Computed values

formula; symmetry; system; method; remark; result; measured
HoPdAs; #62; -; r²SCAN; -; volume 18.9 Å³/atom; -
Ba2As2O7; #2; -; r²SCAN; -; "electrons per atom (filled shells, Ba 5p) 5.9; band centre from the valence band top (filled shells, Ba 5p) -9.86 eV; electrons per atom (filled shells, As 4s) 0.5; band centre from the valence band top (filled shells, As 4s) -7.82 eV; electrons per atom (filled shells, As 4p) 1.2; band centre from the valence band top (filled shells, As 4p) -4.09 eV"; -
SrLaFe2O6; #11; -; r2SCAN+U; -; states at the Fermi level 0.13 per eV per atom; -
Mg3PtIn3Ge2; P-62m; -; r²SCAN; -; "mean Bader basin volume (Mg) 7.1 Å³; mean Bader basin volume (Pt) 29.8 Å³; mean Bader basin volume (In) 22.4 Å³; mean Bader basin volume (Ge) 33.4 Å³"; -
Pb2TeI2; P-3m1; -; r2SCAN+rVV10; -; "electrons per atom (filled shells, Pb 6s) 2.0; band centre from the valence band top (filled shells, Pb 6s) -7.29 eV; electrons per atom (filled shells, Pb 6p) 1.7; electrons per atom (filled shells, Te 5s) 1.8; band centre from the valence band top (filled shells, Te 5s) -10.36 eV; electrons per atom (filled shells, Te 5p) 4.5"; -
SrCd2Br6·8H2O; #18; -; r2SCAN+rVV10; -; "mean Bader basin volume (Sr) 16.8 Å³; mean Bader basin volume (Cd) 17.1 Å³; mean Bader basin volume (O) 17.1 Å³; mean Bader basin volume (H) 2.0 Å³; mean Bader basin volume (Br) 35.2 Å³"; -
Zr3Mn7Fe2; #166; -; r²SCAN; -; "elastic constant (C11) 175 GPa; elastic constant (C12) 45.7 GPa; elastic constant (C13) 40.7 GPa; elastic constant (C33) 204 GPa; elastic constant (C44) 73.5 GPa; elastic constant (C14) 2.4 GPa"; -
Nb2AuC; #160; -; r²SCAN; -; energy of formation -0.44 eV/atom; -
LaPt3Ga4; #123; -; r²SCAN; metallic, and in good metals electrons carry most of the heat; "bulk over shear modulus 5.25; longitudinal sound speed 3.82 km/s; transverse sound speed 1.49 km/s; mean sound speed 1.69 km/s; Debye temperature 188 K; minimum lattice thermal conductivity 0.53 W/(m K)"; -
RbBa2PuO6; #14; -; r²SCAN; -; site moments (Pu) 1.17 μB; -
SrIn2; #194; -; r²SCAN; -; "mean Bader charge (Sr) 1.32 e; mean Bader charge (In) -0.66 e"; -
SrSiO3; #167; -; r2SCAN shifted to the HSE06 gap; -; "refractive index at 589 nm (across c) 1.63; refractive index at 589 nm (along c) 1.64"; "SrSiO3 (C2/c): refractive index 1.637 (at 589 nm, along c); SrSiO3 (hexagonal SrSiO3): refractive index 1.599 (single crystal, at 589 nm, in the basal plane)"
ScNi2Al2; #129; -; r²SCAN; -; states at the Fermi level 0.54 per eV per atom; -
YbNi2Ge; #194; -; r²SCAN; -; "absorption of a small sphere in water (400 to 700 nm) 28 μm²/μm³; absorption of a small sphere in water (700 to 1350 nm) 6.1 μm²/μm³"; -
LiAg2IBr6; #1; -; r2SCAN+rVV10 shifted to the HSE06 gap; -; "calculated onset above band gap 0.02 eV; onset of direct absorption at 10 per μm 1.56 eV; efficiency of an ideal solar cell 0.5 μm thick by direct absorption 32.4 %"; -
ordered In0.25Al0.75P; #215; -; r²SCAN; -; "electron density of states mass 1.2 m_e; effective density of conduction states at 300 K 3.3e+19 per cm³; distance to the next conduction band 0.00 eV; hole mass 0.65 m_e; hole density of states mass 2.8 m_e; effective density of valence states at 300 K 1.2e+20 per cm³"; -
Co2CrV3(PO4)6; #1; -; r2SCAN+U; -; "effective density of valence states at 300 K 5.3e+20 per cm³; distance to the next valence band of its spin 0.16 eV; distance to the valence top of the other spin 1.73 eV"; -
YPt2Cu; P4/mmm; -; r²SCAN; -; "field gradient Vzz (Y) -4.24 ×10²¹ V/m²; field gradient's asymmetry (Y) 0.00; field gradient Vzz (Cu) -3.29 ×10²¹ V/m²; field gradient's asymmetry (Cu) 0.00; quadrupole coupling size (Cu) 17.5 MHz; highest NQR line (Cu) 8.76 MHz"; -
NiCu2Zn; C2/m; -; r²SCAN; -; "mean Bader basin volume (Ni) 11.8 Å³; mean Bader basin volume (Cu) 11.5 Å³; mean Bader basin volume (Zn) 11.4 Å³"; -
C10H8O8Zn; #15; -; r2SCAN+rVV10; -; "electrons per atom (filled shells, Zn 3d) 9.9; band centre from the valence band top (filled shells, Zn 3d) -5.46 eV; electrons per atom (filled shells, H 1s) 0.5; band centre from the valence band top (filled shells, H 1s) -7.55 eV; electrons per atom (filled shells, C 2p) 2.4; band centre from the valence band top (filled shells, C 2p) -5.53 eV"; -
BaCo2Ga3Al6; #191; -; r²SCAN; -; resistivity times mean free path along worst axis 43.5 ×10⁻¹⁶ Ω m²; -
Cs4AgBr3; Cmmm; -; r2SCAN+rVV10; -; "mean Bader charge (Cs) 0.81 e; mean Bader charge (Ag) -0.71 e; mean Bader charge (Br) -0.84 e"; -
V2W; #227; -; r²SCAN; -; "electrons per atom (filled shells, V 3d) 4.0; band centre from the Fermi level (filled shells, V 3d) -1.90 eV; electrons per atom (filled shells, W 5d) 4.9; band centre from the Fermi level (filled shells, W 5d) -2.44 eV"; -
YPt5Sb; #123; -; r²SCAN; -; volume 18.1 Å³/atom; -
LaPd4In2Sn; R-3m; -; r²SCAN; -; "interband ε2 (3 eV) 9.0; interband ε2 (5 eV) 6.6"; -
Gd2CuO4; #64; 155Gd Mössbauer spectroscopy; r²SCAN; -; "isomer shift against a source in SmPd3 (Gd) 0.51 mm/s; quadrupole coupling (Gd) -2.87 mm/s; field gradient Vzz (Gd) -6.53 ×10²¹ V/m²; field gradient's asymmetry (Gd) 0.84"; -
Hf3RuN; #63; -; r²SCAN; -; "quadrupole coupling size (N) 0.370 MHz; highest NQR line (N) 0.337 MHz"; -
Yb2(CN2)3; #167; -; r2SCAN shifted to the HSE06 gap; -; "onset of direct absorption at 1 per μm 3.38 eV; calculated onset above band gap 0.06 eV; onset of direct absorption at 10 per μm 3.48 eV; direct absorption at 589 nm 0.00 per μm; efficiency of an ideal solar cell 0.5 μm thick by direct absorption 1.9 %"; -
NiSc2TiO6; #146; -; r2SCAN+U; -; "electron mass (in the ab plane) 5.0 m_e; electron mass (along c) 12 m_e"; -
Mg2ZnS3; #9; -; r²SCAN; -; "elastic constant (C44) 22.0 GPa; elastic constant (C55) 21.1 GPa; elastic constant (C66) 28.7 GPa; elastic constant (C15) 10.9 GPa; elastic constant (C25) -10.2 GPa; elastic constant (C35) -0.3 GPa"; -
Ca2Mg2CuP3; #194; -; r²SCAN; -; "elastic constant (C11) 148 GPa; elastic constant (C12) 44.0 GPa; elastic constant (C13) 31.5 GPa; elastic constant (C33) 108 GPa; elastic constant (C44) 48.1 GPa"; -
Y5As4S; #87; -; r²SCAN; -; states at the Fermi level 0.19 per eV per atom; -